ordered Sc$_{0.5}$Ga$_{0.5}$N (space group P3m1), (11-20)-oriented surface, 8.4 Å film by HSE03 => computed min. direct gap 2.613 eV
Ca2Zn2S3Se (space group P3m1), (11-20) surface, 10.4 Å film by DFT (PBE) => mean nearest-neighbor separation 2.473 Å, z$_{max}$ − z$_{min}$ of the slab's atomic positions 9.053 Å, minimum interatomic distance 2.272 Å